* La₂OSe₂ (Cmc2₁): LDA theoretical smallest direct gap 2.003 eV
* Sn₂TiS₆ (R-3): LDA (remark: doubtful: the gap is so narrow that the bands may be crossed or inverted) theoretical smallest direct gap 0.356 eV
* InGaF6 (R-3), (11-20) surface, 10.3 Å film: GGA-PBEsol theoretical smallest direct gap 3.276 eV
* Sn₂PbS₂Se (Cmc2₁), (110) slab, film thickness 17.0 Å: HISS (remark: doubtful: the cells may differ in a second way, such as a distortion that only some of them made, so their differences needn't come from the stated change) theoretical smallest direct gap 1.834 eV
* BeMgSe₂ (Cm), (010) slab, film thickness 5.8 Å: GGA-PBEsol theoretical smallest direct gap 2.335 eV
* In₅N₂As₂Sb (Cm), (010) slab, film thickness 4.0 Å: HSE theoretical smallest direct gap 2.175 eV
* CaSb₂F₁₂ (P-1): rVV10 theoretical smallest direct gap 4.428 eV
* NbHfAlO₆ (P4₂nm), (100) slab, film thickness 4.7 Å: HISS+SOC theoretical smallest direct gap 5.731 eV